| crystal | space group | case | method | result |
|---|---|---|---|---|
| Na2AgInBr6 | R3 | - | r2SCAN+rVV10 | shortest In–Br distance 2.68 Å; shortest Ag–Br distance 2.78 Å; shortest Na–Br distance 2.88 Å |
| HgVBr2 | P2/c | - | r2SCAN+U+rVV10 | hole eff. mass (b direction) 0.58 m₀; c-axis hole effective mass 0.65 m₀; m_h* (∥ a) 5.2 m₀ |
| CaSc2S4 | Pnma | - | r2SCAN | m_h* (∥ a) 0.39 m₀; c-axis hole effective mass 1.3 m₀; hole eff. mass (b direction) 2.4 m₀ |
| Ni2AuIn | P4/mmm | - | r2SCAN | In quadrupolar coupling magnitude 21.8 MHz; In NQR frequency ν_NQR (highest line) 3.63 MHz |
| Y4Sc3 | C2/m | - | r2SCAN | mean net atomic charge of Y from Bader analysis 0.37 e; mean net atomic charge of Sc from Bader analysis -0.44 e |
| Li4CrSbO6 | C2 | - | r2SCAN+U | mean net atomic charge of Li from Bader analysis 0.90 e; mean net atomic charge of Cr from Bader analysis 1.83 e; mean net atomic charge of Sb from Bader analysis 3.00 e; mean net atomic charge of O from Bader analysis -1.41 e |
| Ra2NiF6 | I4/mmm | - | r2SCAN+U | DOS effective mass m_d* of the conduction band 8.0 m₀; effective density of states in the conduction band at room temperature 5.6e+20 per cm³; energy of the next same-spin conduction band above the lowest conduction band 0.40 eV; m_h* 16 m₀; m_dh* 14 m₀; valence band effective density of states N_v at room temperature 1.3e+21 per cm³ |
| K2Y2ZrS6 | C2/m | - | r2SCAN+rVV10 | conduction-band effective mass 0.79 m₀ |
| Mg2CoGa8 | P4/mmm | - | r2SCAN | cobalt 3d density of states at the Fermi energy per eV per cobalt atom 0.72; gallium 4s density of states at the Fermi energy per eV per gallium atom 0.094; gallium 4p density of states at the Fermi energy per eV per gallium atom 0.25 |
| BaSb2F12 | P-1 | 121Sb Mössbauer spectroscopy | r2SCAN+rVV10 | isomer shift at Sb nuclei (InSb standard) 9.85 mm/s; Sb Mössbauer quadrupole coupling constant e²qQ -1.28 mm/s; principal EFG component V_zz at the Sb site 2.92 ×10²¹ V/m²; η of the EFG at Sb 0.87 |
| Gd3TaO7 | P-1 | - | HSE06 | calculated minimum direct band gap 5.09 eV; calculated E_g (with SOC) 4.99 eV |
| Ag2BeGeO4 | I-4 | - | r2SCAN | incompressibility 130 GPa |